First-principles data

otherwise H-covered Si(110), band of the Si-C stretch of CH3 bonded to Si (mixed with the wag of SiH2 bonded to C and Si; one mode per cell) at the reacting site after the step SiH3CH3(g) → SiH2CH3* + H* (at two bonded surface atoms (bare Si and bare Si)), 1.3 nm² cell
functional: r2SCAN+rVV10
remark: the product may have lower forms
harmonic frequency ω: 705 cm⁻¹
harmonic vibrational frequency upon H-to-D isotopic substitution: 631 cm⁻¹

hydroxylated α-cristobalite SiO2(101) (single silanols, 4.9 OH/nm²), loss peak (mostly the O-H stretch of weakly hydrogen-bonded OH bonded to Si) in the infrared difference spectrum (after less before, reacting groups only, field normal to the surface, 20 cm-1 line width) of the step O-H* + Hf(MeCp)2Me(OMe) → O-Hf(MeCp)2(OMe)* + CH4, slab model with a cell area of 1.6 nm²
functional: r2SCAN+rVV10
remark: such values missed their lab check in r2SCAN+rVV10; the product may have lower forms
harmonic frequency ω: 3697 cm⁻¹